DFT results

- ZrCuSiP (space group P4/nmm), (100) surface, ending in ZrCuSiP over ZrCuSiP: r2SCAN shift of the outer Zr atoms toward the vacuum, relative to the slab midplane -0.20 angstrom, shift of the outer Cu atoms toward the vacuum, relative to the slab midplane -0.12 angstrom, shift of the outer Si atoms toward the vacuum, relative to the slab midplane -0.06 angstrom, shift of the outer P atoms toward the vacuum, relative to the slab midplane 0.09 angstrom